formula & space group & system & theory & remark & result \\
\hline
Sr2Pd4PSb3 & P-4m2 & Bi substituting for Sb (4-fold site), 1 in 12 & r2SCAN & - & N(E) within ~0.4 eV of E$_F$ 0.458 states/eV per atom \\
zinc blende gallium monophosphide & - & point defect Se$_\text{Ga}$, 3.7% Se doping & LDA & doubtful & total spin magnetic moment of the cell 0.006 μB; maximum atom-resolved spin moment 0.001 μB \\
As6 B1 Ga3 In2 & Pmm2, No. 25 & neutral point defect Va$_\text{In}$ (site 1 of 2), 24 atoms per supercell & HSE06 & - & calculated electronic gap between occupied and empty levels 0.000 eV \\
MgRuCoGe & F-43m & (110) surface, 6.3 Å film & PBEsol & - & N(E) within ~0.2 eV of E$_F$ 1.104 states/eV per atom; near-E$_F$ spin polarization -36.01 %; maximum atom-resolved spin moment 0.664 μB \\
FeSi2 & P4/mmm & Re substituting for Fe, 1 in 8 & PBEsol & - & N(E) within ~0.4 eV of E$_F$ 0.338 states/eV per atom \\
F6 Li1 Rb1 Sn1 & P312, No. 149 & - & SevenNet-l3i5 (machine-learned potential) & - & G$_H$ 12.17 GPa; modulus of elasticity (Hill average) 31.55 GPa; stiffness matrix element C11 47.13 GPa; stiffness matrix element C12 20.63 GPa; stiffness matrix element C13 15.69 GPa; stiffness matrix element C33 36.78 GPa \\
Cr3Si4 & I4/mmm & (110) surface, 8.5 Å film & mBEEF & - & N(E) within ~0.2 eV of E$_F$ 0.460 states/eV per atom \\
Ag3 B2 Ga1 O12 Zn6 & I222, No. 23 & - & MACE-MPA-0 (machine-learned potential) & - & B$_0$ 133 GPa \\